Simulation summary

Compound  Symmetry  System  Functional  Remark  Result
(110)-oriented MoMn₂Ga surface  P4/mmm  t_film = 8.4 Å  DFT (PBEsol)  doubtful  magnetic moment 0.66 μB/atom
Pd₄Pt₅  I4/mmm  -  DFT (PBEsol)  -  density 17.49 g/cm³; mean distance to the nearest neighbour 2.747 Å; lattice constant a 8.262 Å; lattice constant c 3.897 Å; mean distance from Pt to its 12 nearest neighbours 2.756 Å
Hf2AlB6  P6/mmm  (10-10) surface, 18.5 Å film  mBEEF  -  density of states within about 0.2 eV of the Fermi level 0.243 states/eV per atom
MgZr₂Pt₂  P4/mbm  neutral missing magnesium atom, 30 atoms/cell  hybrid DFT (HSE06)  -  density of states within about 0.4 eV of the Fermi level 0.520 states/eV per atom
Pt₂Cu₁₃  P1̄  -  PET-OMAD-S (machine-learned potential)  -  bulk modulus 162 GPa
ordered In₀.₈₇₅Ga₀.₁₂₅P  Cm  arsenic on the phosphorus site (site 5 of 8), 1-in-16 replacement  SevenNet-l3i5 (machine-learned potential)  -  substitution energy -0.07 eV
Zr12Al5InN6  P-62m  -  hybrid DFT (HSE06)  -  theoretical band gap 0.00 eV
HfZrCN  I-4m2  P substituting for C, 1 in 8  HISS  -  density of states within about 0.4 eV of the Fermi level 0.199 states/eV per atom
SrAl4O7  C2/c  Ca substituting for Sr, 1 in 4  WC  doubtful: it includes the strain energy of another functional's geometry  substitution energy 0.17 eV
stannite copper cadmium germanium selenide  I4̄2m  calcium on the copper site, 1-in-8 replacement  hybrid DFT (HSE06)  -  theoretical gap between filled and empty levels 0.000 eV
CsTlIn₂I₄  P2/m  neutral missing cesium atom, 32 atoms/cell  DFT (r2SCAN)  -  net spin moment of the cell 1 μB; largest spin moment on one atom 0.358 μB
(100)-oriented MnFe₇ surface  I4/mmm  t_film = 7.9 Å  hybrid DFT (HSE06)  doubtful: it includes the strain energy of another functional's geometry  surface energy 2.02 J/m2
Fe₂Si (diiron silicide)  P6̄2m  (101̄0)-oriented surface, t_film = 22.2 Å  hybrid DFT (HSE06)  -  work function 4.66 eV
BaSr₂Cu  -  slab model of the (112̄0) surface, slab thickness of about 9 Å, indexed in the ordered cell, Ba atoms nearest the surface replaced with Eu  hybrid DFT (HSE06)  -  largest spin moment on one atom 7.339 μB
Y₂SSeH₂  P3̄m1  -  AM05  -  theoretical widest gap near the Fermi level 1.834 eV; theoretical gap between filled and empty levels 1.834 eV
NbRh₂Zn  I4/mmm  neutral missing rhodium atom, 32 atoms/cell  DFT (r2SCAN)  -  density of states within about 0.4 eV of the Fermi level 0.431 states/eV per atom
La6IrTe2  P31m  neutral Ir-on-Te antisite, 27-atom cell  hybrid DFT (HSE06)  -  density of states within about 0.4 eV of the Fermi level 0.868 states/eV per atom
ordered Ba₀.₅Sr₀.₅PdGa  P3̄m1  tin on the gallium site, 1-in-8 replacement  r²SCAN+SOC  -  density of states within about 0.4 eV of the Fermi level 0.698 states/eV per atom
ordered InP₀.₅As₀.₅  Pmn2₁  germanium on the indium site (next to 4 As), 1-in-16 replacement  PBEsol+D3(BJ)  doubtful: the moment doesn't fit the electron count, so bands are partly filled on this k-mesh  net spin moment of the cell 0.546 μB; largest spin moment on one atom 0.050 μB
(110)-oriented Ru₄IrNiAl₄ surface  P4mm  t_film = 8.3 Å  hybrid DFT (HSE06)  -  theoretical band gap 0.00 eV
Ba₂Ta₂O₇  Cmcm  neutral missing barium atom (6-fold site), 44 atoms/cell  DFT (r2SCAN)  -  mean outward shift of the defect site's first shell of neighbours 0.019 Å; largest shift of a host atom 0.137 Å
(001)-oriented LaAsP surface  P2₁/c  t_film = 10.1 Å  HLE17  -  electron affinity 3.98 eV
Mg₃CuAl₃Ge₂  P6̄2m  -  DFT (PBEsol)  -  volume 17.2 Å³/atom
Cs₃Cl₂Br  P3̄m1  oxygen on the chlorine site, 1-in-8 replacement  DFT (r2SCAN)  doubtful: two programs disagree under PBEsol  largest spin moment on one atom 0.748 μB